First-principles data

In5NiRh4 (P4/mmm), (101) face, 9.2 Å thick
functional: r2SCAN-L
E_vac − E_F: 3.9 eV

Co2NiCu2 (I4mm), (110) surface, 6.9 Å film
functional: MACE-MPA-0 (machine-learned potential)
E_surf: 1.9 J/m^2